* GaIr2Sr2Ge in P4mm, No. 99: r2SCAN-L E_form -0.61 eV per atom
* Ag5H3F2 in C2/m: DFT-r2SCAN volume per atom 12.0 Å³ per atom
* ordered Mg0.2Cd0.8S0.6Te0.4 in R3m, No. 160: DFT-HSE06 theoretical VBM–CBM gap 0.99 eV
* CaLaCdCu in F-43m: PET-OMAD-S (machine-learned potential) incompressibility 49 GPa